crystal; space group; system; functional; result
Rh5Pt; P4/mmm; -; PBEsol; resistivity times mean free path, ρλ (along c) 4.111 10⁻¹⁶ Ω m²
YAu3P; P4mm, #99; -; r2SCAN; resistivity times mean free path, ρλ (along c) 17.15 10⁻¹⁶ Ω m²
titanium diantimonide (TiSb2); P4/nmm, #129; -; r2SCAN; resistivity times mean free path, ρλ (along c) 111.4 10⁻¹⁶ Ω m²
Hf4Al; I4/m; -; r2SCAN; resistivity times mean free path, ρλ (along c) 13.66 10⁻¹⁶ Ω m²
Sc2SbO2; I4/mmm, #139; -; PBEsol; resistivity times mean free path, ρλ (along c) 2238 10⁻¹⁶ Ω m²
Y2AuCu3; P4mm; -; PBEsol; resistivity times mean free path, ρλ (along c) 25.38 10⁻¹⁶ Ω m²
ScPdIn2; P4/mmm, #123; -; r2SCAN; resistivity times mean free path, ρλ (along c) 12.70 10⁻¹⁶ Ω m²
SrRu2SiP; I4mm, #107; -; r2SCAN; resistivity times mean free path, ρλ (along c) 12.94 10⁻¹⁶ Ω m²
TiRu4; I4/m; -; r2SCAN; resistivity times mean free path, ρλ (along c) 5.782 10⁻¹⁶ Ω m²
Sc2CdGa3; P3m1, #156; -; r2SCAN; resistivity times mean free path, ρλ (along c) 56.00 10⁻¹⁶ Ω m²
Hf4NiGa; I422, #97; -; PBEsol; "resistivity times mean free path, ρλ (along c) 9.269 10⁻¹⁶ Ω m²; Poisson's ratio (Hill average) 0.399; longitudinal speed of sound in a polycrystal 3.655 km/s; transverse speed of sound in a polycrystal 1.501 km/s; elastic Debye temperature 192.5 K"
Ir3Li; P4/mmm, #123; lattice parameters set to Ir3Zn values; PBEsol; resistivity times mean free path, ρλ (along c) 9.070 10⁻¹⁶ Ω m²
CaRuNiSi2; I-4m2, #119; lattice parameters set to CaRuPtSi2 values; PBEsol; resistivity times mean free path, ρλ (along c) 13.85 10⁻¹⁶ Ω m²
CdZn2Ga; P4/mmm, #123; lattice parameters set to AuZn2Ga values; PBEsol; resistivity times mean free path, ρλ (along c) 16.46 10⁻¹⁶ Ω m²
Mg3ZnIn2; P4/mmm, #123; -; r2SCAN; resistivity times mean free path, ρλ (along c) 8.711 10⁻¹⁶ Ω m²
Ca4CuZn; P4/mmm, #123; -; r2SCAN; resistivity times mean free path, ρλ (along c) 14.44 10⁻¹⁶ Ω m²